{"formula": "adsorbate-free Cu(100)", "case": "surface Cu atom (bonded to 8 Cu, and to C of the adsorbate; 0.1 Å above the adsorbate-free surface's top heavy atom; one of 4 alike) beside intact adsorbed Mo(CO)6, coverage 0.99 per nm²", "xc": "PBEsol ΔSCF on r2SCAN+rVV10 geometries", "remark": "its lab check passed, but had no case like this; at best metastable, as a reacted form is lower", "Cu 2p3/2 BE (vs. EF, one-point calibration to experiment) [eV]": 933.10, "Cu 2p3/2 chemical shift referenced to the substrate's own Cu 2p3/2 line [eV]": 0.29}